DFT results

PET-OMAD-S (machine-learned potential) gives V₃SbRh₁₂ (Im3̄m, #229) a polycrystalline transverse sound velocity of 3.517 km/s and a Debye temperature derived from elastic moduli of 487.2 K.
SevenNet-0 (machine-learned potential) predicts that MnFeCo6Ni6 (P-6) has a polycrystalline transverse sound velocity of 2.778 km/s and a Debye temperature derived from elastic moduli of 416.5 K.
PBE0+SOC gives Cs₄BeAsP (R3m, #160) a polycrystalline transverse sound velocity of 1.325 km/s and a Debye temperature derived from elastic moduli of 126.6 K.
GGA-PBEsol gives the Nb-Fe-Ga compound Nb₂FeGa₃ (P6₃/mmc, #194) a polycrystalline transverse sound velocity of 3.356 km/s and a Debye temperature derived from elastic moduli of 457.8 K.
PET-OMAD-S (machine-learned potential) gives Ba₃Sr₃SnPb₂Ge₃ (C2, #5) a polycrystalline transverse sound velocity of 1.661 km/s and a Debye temperature derived from elastic moduli of 170.2 K.
GGA-PBEsol predicts that InAuAs₂ (indium gold arsenide) (C2/m, #12) has a polycrystalline transverse sound velocity of 1.856 km/s and a Debye temperature derived from elastic moduli of 221.7 K.
MACE-MPA-0 (machine-learned potential) gives BaSrPd₂Te₂ (barium strontium palladium telluride) (Pc, #7) a polycrystalline transverse sound velocity of 1.759 km/s and a Debye temperature derived from elastic moduli of 189.7 K.
r²SCAN gives Be₂Si₂As₃P (C2, #5) a polycrystalline transverse sound velocity of 4.233 km/s and a Debye temperature derived from elastic moduli of 527.4 K.
SevenNet-0 (machine-learned potential) predicts that the Ca-Ir-Al-Ga compound CaIrAl₃Ga₃ (P4mm, #99) has a polycrystalline transverse sound velocity of 1.699 km/s and a Debye temperature derived from elastic moduli of 214.0 K.
EAM (force field) gives the Co-Ni-Ag-Al compound Co₃Ni₂AgAl₁₅ (Cm, #8) (remark: doubtful: it relaxed to a cell whose proportions differ from the given one's by over 8%) a polycrystalline transverse sound velocity of 3.022 km/s and a Debye temperature derived from elastic moduli of 405.8 K.
SevenNet-0 (machine-learned potential) gives the Ca-Zn-In-Ga compound Ca₃Zn₉InGa₂ (Fmm2, #42) a polycrystalline transverse sound velocity of 1.351 km/s and a Debye temperature derived from elastic moduli of 168.0 K.
GGA-PBEsol predicts that Mn₃Al₃SiGe₂ (Fmm2, #42) has a polycrystalline transverse sound velocity of 4.557 km/s and a Debye temperature derived from elastic moduli of 645.7 K.
MACE-MPA-0 (machine-learned potential) gives Zr₅Sc₃Si (zirconium scandium silicide) (Fmm2, #42) a polycrystalline transverse sound velocity of 2.609 km/s and a Debye temperature derived from elastic moduli of 312.0 K.
r²SCAN predicts that Fe3Pt2Ni5 (P4/mmm) has a polycrystalline transverse sound velocity of 2.232 km/s and a Debye temperature derived from elastic moduli of 326.5 K.
PET-MAD-S 1.6 (machine-learned potential) gives Hf₄Ti₈Bi₃Sb (hafnium titanium bismuth antimonide) (Cm, #8) a polycrystalline transverse sound velocity of 2.003 km/s and a Debye temperature derived from elastic moduli of 245.2 K.
vdW-DF2 predicts that Ca3PBr2Cl (P4/mmm) has a polycrystalline transverse sound velocity of 2.991 km/s and a Debye temperature derived from elastic moduli of 319.1 K.
HSE06 predicts that Al₂B₄AsP₃Sb₂ (Cm, #8) has a polycrystalline transverse sound velocity of 4.423 km/s and a Debye temperature derived from elastic moduli of 565.4 K.
MACE-MPA-0 (machine-learned potential) gives Co2Ni3Pd3 (P2/m) a polycrystalline transverse sound velocity of 2.817 km/s and a Debye temperature derived from elastic moduli of 401.2 K.
GGA-PBEsol predicts that the Ca-Co-In compound CaCo₄In₆ (I4̄2m, #121) has a polycrystalline transverse sound velocity of 2.211 km/s and a Debye temperature derived from elastic moduli of 276.4 K.
r²SCAN predicts that Ta₃NbSe₃S₃ (Pm, #6) has a polycrystalline transverse sound velocity of 2.416 km/s and a Debye temperature derived from elastic moduli of 297.4 K.
r²SCAN gives Sc₄SbP₂S (Cmmm, #65) a polycrystalline transverse sound velocity of 3.917 km/s and a Debye temperature derived from elastic moduli of 475.1 K.
GGA-PBEsol gives In₃GaSbAs₃ (Pm, #6) a polycrystalline transverse sound velocity of 1.897 km/s and a Debye temperature derived from elastic moduli of 206.3 K.
HSE06 predicts that the La-Y-Sn compound LaYSn₂ (Pm, #6) has a polycrystalline transverse sound velocity of 2.378 km/s and a Debye temperature derived from elastic moduli of 254.0 K.
MACE-MPA-0 (machine-learned potential) predicts that Sr₃CaRh₂Ag₂N₂ (Fmmm, #69) has a polycrystalline transverse sound velocity of 2.215 km/s and a Debye temperature derived from elastic moduli of 261.6 K.